DFT results

B2 AlSc, (111)-plane biaxial strain: +4.5%, cell clamped out of plane
functional: PET-OMAD-S (machine-learned potential)
remark: without LO-TO splitting
highest optical phonon frequency at Γ: 284 cm-1

SnS in Pnma, no. 62
functional: SevenNet-l3i5 (machine-learned potential)
remark: without LO-TO splitting
highest optical phonon frequency at Γ: 263 cm-1